Computed values

ωB97X-D3(BJ) gives the gas-phase formation of HfHCl<sub>3</sub> and Al(CH<sub>3</sub>)<sub>2</sub>Cl from HfCl<sub>4</sub> and AlH(CH<sub>3</sub>)<sub>2</sub> via ligand exchange a bond length r(Hf–Cl) (reactant 1, reacting bond) of 2.31 Å, a Hf–Cl Mayer bond order in the first reactant (reacting bond) of 1.17, an atomic charge of Hf in the first reactant from Hirshfeld population analysis of 0.66 e, a bond distance d(Al–H) (reactant 2, reacting bond) of 1.59 Å, a Mayer bond order (MBO) of the reactive Al–H bond in the second reactant of 0.94 and an aluminum partial charge in reactant 2 (Hirshfeld scheme) of 0.55 e. ωB97X-D3(BJ) gives gaseous HfClBr3 (name: tribromochlorohafnium) a r(Hf-Cl) of 2.310 Å, a r(Hf-Br) (center to ligand) of 2.457 Å, a Br–Hf–Br angle of 110 ° and a Br-Hf-Cl bond angle of 109 °. PBE0-D3(BJ) gives gaseous HfCl3(OH) an interatomic distance between the central hafnium atom and the chlorine atom of the ligand of 2.321 Å, an interatomic distance between the central hafnium atom and the oxygen atom of the ligand of 1.870 Å, an intrinsic atomic orbital (IAO) charge of the central Hf atom of 1.35 e and a q<sub>Bader</sub>(Hf), central atom of 2.52 e. ωB97X-D3(BJ) gives gaseous HfCl3I (name: trichloroiodohafnium) a r(Hf-Cl) (center to ligand) of 2.312 Å, a r(Hf-I) of 2.648 Å, a Cl–Hf–Cl angle of 109 °, a smallest angle subtended at hafnium by its chlorine and iodine neighbours of 109 ° and a maximum bond angle θ(Cl-Hf-I) of 110 °. ωB97X-D3(BJ) predicts that gaseous HfClBr (name: bromochlorohafnium) has a r(Hf-Cl) of 2.323 Å, a r(Hf-Br) of 2.468 Å and a Br-Hf-Cl bond angle of 177 °. ωB97X-D3(BJ) gives the reactant complex of the gas-phase reaction HfCpCl3 + SiH3OSiOSiH3 → Hf(SiCl(OSiH3)2)CpCl2 (singlet; second reactant: a molecular model of a twofold Si, which is a silylene; surface modeled: silica) a length of the Hf–Cl bond that is cleaved in the reaction of 2.55 Å, a hafnium-chlorine bond order from Mayer analysis for the bond that the reaction breaks of 0.60, a distance between the Hf and Si atoms that become bonded in the reaction of 3.45 Å, a Mayer bond order (MBO) of the Hf–Si bond created during the reaction of 0.04, a distance between the Si and Cl atoms that become bonded in the reaction of 2.46 Å and a Mayer bond order (MBO) of the Si–Cl bond created during the reaction of 0.54. ωB97X-D3(BJ) gives the reactant complex of the gas-phase reaction HfCpCl3 + Si(OCH3)(OSiH3)3 → Hf(OSi(OSiH3)3)CpCl2 + CH3Cl (singlet; second reactant: a molecular model of a methoxy group; surface modeled: silica) a length of the Hf–Cl bond that is cleaved in the reaction of 2.48 Å, a hafnium-chlorine bond order from Mayer analysis for the bond that the reaction breaks of 0.92, a length of the C–O bond that is cleaved in the reaction of 1.44 Å, a carbon-oxygen bond order from Mayer analysis for the bond that the reaction breaks of 0.83, a distance between the Hf and O atoms that become bonded in the reaction of 2.34 Å and a Mayer bond order (MBO) of the Hf–O bond created during the reaction of 0.27. ωB97X-D3(BJ) gives the gas-phase pre-insertion complex of HfCl<sub>4</sub> and SiF<sub>2</sub> leading to Hf(SiClF<sub>2</sub>)Cl<sub>3</sub> (2S+1 = 1) a length of the Hf–Cl bond that is cleaved in the reaction of 2.46 Å, a hafnium-chlorine bond order from Mayer analysis for the bond that the reaction breaks of 0.72, a distance between the Hf and Si atoms that become bonded in the reaction of 3.41 Å, a Mayer bond order (MBO) of the Hf–Si bond created during the reaction of 0.04, a distance between the Si and Cl atoms that become bonded in the reaction of 2.51 Å and a Mayer bond order (MBO) of the Si–Cl bond created during the reaction of 0.47.